Simulation summary

Compound; Symmetry; Method; Result
anti-Ruddlesden–Popper Ca₄As₂O; I4/mmm; r2SCAN+rVV10; energy of formation -1.98 eV/atom
Th2CN; R-3m; r2SCAN, Reuss's bound at 300 K; Reuss bulk modulus at 300 K by r2SCAN 165.7 GPa
PtAu3Al8; Pm-3m; r2SCAN, for the best-conducting or the mean polarisation; energy of the lowest plasmon for the best-conducting or the mean polarisation 2.53 eV
orthorhombic InZn₄Cu₃Pd₂; Cmmm; r2SCAN meta-GGA; "density 9.32 g/cm³; cohesive energy 3.06 eV/atom; states at Fermi level 0.325 per eV per atom"
tetragonal CuBaSb₂; P4/nmm; r2SCAN+rVV10; net moment 0.00 μB/atom
cubic Os₂ScSb; Fm3̄m; r2SCAN+rVV10; energy of formation -0.22 eV/atom
Bi2HgSe2Br4; C2/m; r2SCAN meta-GGA; "electronic permittivity 7.15; lowest optical vibration at Γ -10 cm⁻¹; highest vibration at Γ, with the longitudinal shift 231 cm⁻¹"
rhombohedral ZnK₄As₂; R3̄m; r2SCAN meta-GGA; net moment 0.00 μB/atom